Compound	Space group	System	Theory	Remark	Substitutional energy [eV]
Hf₂Zr₂CN₃	R-3m, #166	O on the N site (next to 3 Hf and 3 Zr), substituted fraction x = 1/12	MACE-MPA-0 (machine-learned potential)	-	-1.5
CoNiCu₂	P4mm, #99	Ir on the Cu site (next to 8 Cu and 4 Ni), biaxial ε_∥ = -3.6% on (001), doping level 1/18	PET-OMat-S (machine-learned potential)	-	0.7
Ga₂In₃As₅	Cm, #8	Ge on the In site (site 3 of 3), substituted fraction x = 1/9	PET-OMAD-S (machine-learned potential)	-	0.5
SnGeS4	P-3m1	Sb substituting for S (next to 3 Ge), 1 in 16	optB88-vdW	doubtful: it includes the strain energy of another functional's geometry	1.6
SrPdZnSi₂	I-4m2, #119	Au on the Zn site, substituted fraction x = 1/5	PET-OMAD-S (machine-learned potential)	-	-0.4
Cd₃Hg₃S₂Se₄	P3m1, #156	Br on the Se site (site 2 of 4), substituted fraction x = 1/12	MACE-MPA-0 (machine-learned potential)	-	-0.3
TaNbAl6	C2/m	Ga substituting for Al (next to 8 Al, 2 Nb and 2 Ta), 1 in 18	LDA	doubtful: it includes the strain energy of another functional's geometry	0.0
ZnAl₂O₄	I4₁/amd, #141	In on the Zn site, substituted fraction x = 1/4	PW91	doubtful: it includes the strain energy of another functional's geometry	2.9
LiMnO2	P2/c	Co substituting for Mn, 1 in 8	revPBE	doubtful: it includes the strain energy of another functional's geometry	2.6
HfTaNb₄N₆	Pm, #6	C on the N site (next to 1 Hf, 3 Nb and 2 Ta), substituted fraction x = 1/12	PBEsol	-	1.3
Ge₃C	P3m1, #156	Bi on the Ge site (site 6 of 6), substituted fraction x = 1/24	r2SCAN	doubtful: it includes the strain energy of another functional's geometry	2.3
Mg3ZnTe4	P-43m	I substituting for Te, 1 in 16	SevenNet-l3i5+D3(BJ) (machine-learned potential)	-	-0.3